DFT results

LiC6 in P6/mmm
functional: PBEsol + Boltzmann transport
remark: the same calculation in r2SCAN missed its lab check
phonon-limited electrical resistivity along a at 295 K: 2.46 μΩ·cm
phonon-limited electrical resistivity along c at 295 K: 18.5 μΩ·cm
average electrical resistivity over crystal directions at 295 K, phonon scattering only: 3.47 μΩ·cm

intermetallic ZrCu2Zn in No. 225
functional: PBEsol + Boltzmann transport with electron-phonon scattering
remark: the same calculation in r2SCAN missed its lab check; the phonons aren't converged
ρph(295 K): 20.4 μΩ·cm
λ_mfp at 295 K, from ρλ/ρe-ph: 7.36 nm

scandium ruthenium carbide ScRu3C in No. 221
functional: r2SCAN + Boltzmann transport
remark: this method missed its lab check
ρph(295 K): 12.9 μΩ·cm
ρph(373 K): 17.2 μΩ·cm
ρph(673 K): 34.3 μΩ·cm

half-Heusler BiCuMg in No. 216
functional: PBEsol + Boltzmann transport with electron-phonon scattering
remark: the same calculation in r2SCAN missed its lab check
ρph(295 K): 14.4 μΩ·cm
λ_mfp at 295 K, from ρλ/ρe-ph: 19.0 nm

LiAg2Al in Fm-3m
functional: RPBE + Boltzmann transport with electron-phonon scattering
remark: the same calculation in r2SCAN missed its lab check
ρph(295 K): 5.33 μΩ·cm
λ_mfp at 295 K, from ρλ/ρe-ph: 17.1 nm

rock salt YAs
functional: PBEsol + Boltzmann transport with electron-phonon scattering
remark: the same calculation in r2SCAN missed its lab check
ρph(295 K): 20.6 μΩ·cm
λ_mfp at 295 K, from ρλ/ρe-ph: 26.6 nm

L12 Rh3Ti
functional: RPBE + Boltzmann transport
remark: the same calculation in r2SCAN missed its lab check
ρph(295 K): 13.8 μΩ·cm
ρph(373 K): 17.7 μΩ·cm
ρph(673 K): 32.4 μΩ·cm

intermetallic Ta3Be2 in No. 127
functional: PBEsol + Boltzmann transport
remark: the same calculation in r2SCAN missed its lab check; the phonons aren't converged; the mean free path is too short for Boltzmann transport to be reliable
phonon-limited electrical resistivity along a at 295 K: 40.4 μΩ·cm
phonon-limited electrical resistivity along c at 295 K: 23.0 μΩ·cm
average electrical resistivity over crystal directions at 295 K, phonon scattering only: 32.3 μΩ·cm

intermetallic Li3Au in No. 225
functional: PBEsol + Boltzmann transport with electron-phonon scattering
remark: the same calculation in r2SCAN missed its lab check; the lattice has imaginary phonons at 295 K in one or more functionals; the phonons aren't converged
ρph(295 K): 22.7 μΩ·cm
λ_mfp at 295 K, from ρλ/ρe-ph: 5.34 nm

AuCu3-type Sn3La
functional: RPBE + Boltzmann transport with electron-phonon scattering
remark: the same calculation in r2SCAN missed its lab check
ρph(295 K): 24.1 μΩ·cm
λ_mfp at 295 K, from ρλ/ρe-ph: 4.13 nm

intermetallic LiPd2Sn in No. 225
functional: RPBE + Boltzmann transport
remark: the same calculation in r2SCAN missed its lab check; the lattice has imaginary phonons at 295 K in one or more functionals
ρph(295 K): 10.2 μΩ·cm
ρph(373 K): 13.0 μΩ·cm
ρph(673 K): 23.6 μΩ·cm

η2-AlCu
functional: RPBE + Boltzmann transport
remark: the same calculation in r2SCAN missed its lab check
phonon-limited resistivity at 295 K, xx component, along a: 6.62 μΩ·cm
intrinsic (phonon) resistivity ρyy along b at 295 K: 4.55 μΩ·cm
phonon-limited resistivity at 295 K, zz component: 5.51 μΩ·cm
ρxz at 295 K (phonon-limited): 0.759 μΩ·cm
average electrical resistivity over crystal directions at 295 K, phonon scattering only: 5.38 μΩ·cm

intermetallic WRh3 in No. 194
functional: r2SCAN + Boltzmann transport
remark: this method missed its lab check
phonon-limited electrical resistivity along a at 295 K: 22.8 μΩ·cm
phonon-limited electrical resistivity along c at 295 K: 18.8 μΩ·cm
average electrical resistivity over crystal directions at 295 K, phonon scattering only: 21.2 μΩ·cm

L12 Ru3Nb
functional: PBEsol + Boltzmann transport with electron-phonon scattering
remark: the same calculation in r2SCAN missed its lab check
ρph(295 K): 11.9 μΩ·cm
λ_mfp at 295 K, from ρλ/ρe-ph: 3.99 nm

intermetallic Hf2Ga in No. 140
functional: r2SCAN + Boltzmann transport with electron-phonon scattering
remark: this method missed its lab check
phonon-limited electrical resistivity along a at 295 K: 54.9 μΩ·cm
phonon-limited electrical resistivity along c at 295 K: 21.5 μΩ·cm
phonon-limited ρ (295 K, from direction-averaged σ): 36.1 μΩ·cm
λ_mfp at 295 K, from ρλ/ρe-ph: 3.12 nm

intermetallic Ni2Ga3 in No. 164
functional: r2SCAN + Boltzmann transport with electron-phonon scattering
remark: this method missed its lab check
phonon-limited electrical resistivity along a at 295 K: 6.11 μΩ·cm
phonon-limited electrical resistivity along c at 295 K: 8.92 μΩ·cm
phonon-limited ρ (295 K, from direction-averaged σ): 6.82 μΩ·cm
λ_mfp at 295 K, from ρλ/ρe-ph: 19.6 nm